- step Rh(CH₂CHCH₂)(CO)₂* + H* → Rh(CO)₂* + CH₃CHCH₂* on Rh(211) with a preadsorbed H coverage of 11.2 nm⁻², in-plane cell area 1.07 nm²: harmonic transition-state theory on rev-vdW-DF2 (remark: this method missed its lab check on clean surfaces' barriers; the layer rearranges into a higher form than its reference, and a lower one may exist; the barrier may be too low, as DFT didn't follow the whole path; DFT didn't follow the whole path; may be too fast, as any rise to the separated fragments isn't counted) log10 of the forward rate constant in site⁻¹ s⁻¹ at 200 °C and unit coverages 4.2, log10 of the forward rate constant in site⁻¹ s⁻¹ at 300 °C and unit coverages 5.9, log10 of the forward rate constant in site⁻¹ s⁻¹ at 400 °C and unit coverages 7.0